| Compound | Symmetry | Functional | Hole mass (in the ab plane) [m_e] | Hole mass (along c) [m_e] |
|---|---|---|---|---|
| Ag2 As1 O4 Tl1 | I-42m, no. 121 | DFT (r2SCAN) | 1.2 | 2.2 |